Simulation summary

| formula | method | remark | result |
|---|---|---|---|
| interface between InSi₃ and amorphous Al₂O₃ | r2SCAN meta-GGA | a learned potential made the glass; this method failed a lab check: effective work function on HfO₂ | Φm,eff 4.125 eV |
| AlN (101̄0) with a ZrRu₂ overlayer | r2SCAN meta-GGA | - | interfacial energy γ 1.89 J/m^2 |
| amorphous AlPO₄–single-layer MoS₂ interface | dielectric-dependent PBE0 | a learned potential made the glass; this method failed its lab check | calculated band gap of the dielectric 9.065 eV |
| amorphous Zr₀.₈Sc₀.₂O₁.₉–Ge interface | r2SCAN meta-GGA | a learned potential made the glass; this method failed its lab check | volumetric mass density of the gate dielectric 4.965 g cm⁻³; optical dielectric constant of the insulator 4.429 |
| Si (001) with a HfGa₂ overlayer | r2SCAN meta-GGA | - | interfacial energy γ 1.02 J/m^2 |
| Pt(111) on TeO2(100) (paratellurite structure) | r2SCAN+rVV10 | - | interlayer distance at the interface 1.95 Å |
| junction between InP₀.₇₅As₀.₂₅ and InP, pseudomorphic on InP(001) | HSE06+SOC | - | barrier height for electrons going from InP0.75As0.25 to InP 0.115 eV; barrier height for holes going from InP0.75As0.25 to InP 0.176 eV; calculated band gap Eg of InP0.75As0.25 1.094 eV; calculated band gap Eg of InP 1.384 eV |
| Fm3̄m Pt (111)/C2/m As₂Te₃ (100) stack | r2SCAN+rVV10 with HSE06 band edges | this method failed a lab check: a barrier's change between two metals on one substrate | Schottky barrier to the conduction band 0.29 eV; Schottky barrier to the valence band 0.37 eV |
| Bi (011̄2)/single-layer Bi₂Se₃ contact | r2SCAN+rVV10 | - | unrelaxed W_sep 0.351 J/m^2; equilibrium interlayer distance deq 3.271 Å; work function Φ of the contact 4.132 eV; vacuum-level shift ΔE_vac upon sheet adsorption 0.539 eV |
| BP (110) with a La₂Ni₃ overlayer | r2SCAN with HSE06 band edges | this method failed its lab check | Schottky barrier to the conduction band 1.31 eV; Schottky barrier to the valence band 0.64 eV |
| P6/mmm BaAg₅ (0001)/Pnma SrCO₃ (001) stack | r2SCAN+rVV10 with HSE06 band edges | this method failed a lab check: a barrier's change between two metals on one substrate | Schottky barrier to the conduction band 1.71 eV; Schottky barrier to the valence band 4.69 eV |
| GaSb (001) with a LaSn₃ overlayer | r2SCAN with HSE06 band edges | this method failed its lab check | Schottky barrier to the conduction band 0.23 eV; Schottky barrier to the valence band 0.31 eV |
| P4/mmm TaRu (110)/R3̄m Ba₃P₂O₈ (011̄5) | r2SCAN+rVV10 | this method failed a lab check: work of separation | ideal work of separation 1.49 J/m^2 |
| Cmcm TiSi₂ (001)/P4̄m2 Si₃Ge (210) [diamond structure (310)] stack | r2SCAN+rVV10 with HSE06 band edges | this method failed a lab check: a barrier's change between two metals on one substrate | Schottky barrier to the conduction band 0.34 eV; Schottky barrier to the valence band 0.48 eV |
| crystalline Ag3Nb on amorphous Al2O3 with 4.5 O/nm² between them | r2SCAN with HSE06 band edges | a learned potential made the glass; doubtful | Schottky barrier to the valence band 3.475 eV |
| interface between Be₃Mg and amorphous HfO₂ | r2SCAN meta-GGA | a learned potential made the glass; this method failed a lab check: effective work function on HfO₂ | Φm,eff 3.322 eV |
| P2₁3 ZrOS (100)/Cmcm Sr₃Sn₂O₇ (100) | r2SCAN+rVV10 | - | ideal work of separation 1.93 J/m^2; shortest interfacial contact distance 2.00 Å; interfacial dipole energy 1.93 eV |
| Pm3̄m YMg (111)/P6₃/mmc GaS (0001) stack | r2SCAN+rVV10 with HSE06 band edges | this method failed a lab check: a barrier's change between two metals on one substrate | Schottky barrier to the conduction band 1.18 eV; Schottky barrier to the valence band 1.09 eV |
| junction between Ga₀.₇₅Al₀.₂₅Sb and AlSb, pseudomorphic on InAs(001) | HSE06+SOC | - | barrier height for electrons going from Ga0.75Al0.25Sb to AlSb 0.182 eV; barrier height for holes going from Ga0.75Al0.25Sb to AlSb 0.339 eV; calculated band gap Eg of Ga0.75Al0.25Sb 0.898 eV; calculated band gap Eg of AlSb 1.419 eV |
| F4̄3m InAs (111)A on a R3̄ NiTiO₃ (0001) substrate | r2SCAN+rVV10 with HSE06 band edges | - | barrier height for holes going from InAs to NiTiO₃ 2.64 eV; barrier height for electrons going from NiTiO₃ to InAs -1.23 eV |
| interface between Ni₃Au and amorphous Al₂O₃ | r2SCAN with HSE06 band edges | a learned potential made the glass; doubtful | Schottky barrier to the valence band 3.839 eV |
| P63/mmc Hf(10-10) on Pca21 ZrO2(100) | r2SCAN+rVV10 with HSE06 band edges | this method failed a lab check: a barrier's change between two metals on one substrate | Schottky barrier to the conduction band 1.17 eV; Schottky barrier to the valence band 4.33 eV |
| P6̄2m Pd₂Si (0001)/P6₃mc GaN (0001)A | r2SCAN+rVV10 | this method failed a lab check: work of separation | ideal work of separation 3.20 J/m^2 |
| Ni (111) deposited on ZnWO₄ (010) | r2SCAN+rVV10 with HSE06 band edges | - | Schottky barrier to the conduction band 0.63 eV |